First-principles data

Formula & Method & E_seg relative to the bulk [eV] & ΔΦBn [eV] & ΔV on dopant incorporation [Å³] \\
\hline
B impurity occupying Si site 5 in layer 1 of an amorphous Ti0.50Si0.50 contact to Si (1 Ti and 4 Si neighbors, wide sample 6) & r2SCAN (VASP, relaxed) & -0.581 & 0.0987 & -9.98 \\
B dopant occupying the Ge position surrounded by 4 Ti and 3 Si within amorphous Ti0.33(Si,Ge)0.67 in contact with Si0.5Ge0.5 (site 4 of sample 2) & r2SCAN (VASP, relaxed) & -0.494 & 0.0234 & -6.39 \\